Simulation summary

an O vacancy near the interface of amorphous Al2O3 on cubic bixbyite In2O3(001) (0.1 Å into the bixbyite In2O3 from interface 2, at a site bonded to 1 Al + 2 In) was studied in r²SCAN (remark: one site in one model; shallow levels aren't counted), where its lowest-energy charge state throughout the gap of In2O3 (bixbyite) equals 2 e.